First-principles data

Calculations on Dy6Ni2Pb in Immm with r2SCAN yield an ωp,mid/ωp,max (principal values) of 0.97, a fraction of incident solar radiation absorbed by a flat surface of 44 %, a visible light transmission (VLT) at 10 nm film thickness of 28 %, a plasmonic quality factor −ε1/ε2 at 633 nm of 0.12, a reflectivity R(λ = 633 nm) of 54 % and a 633 nm reflectivity contrast between light polarizations of 13 points.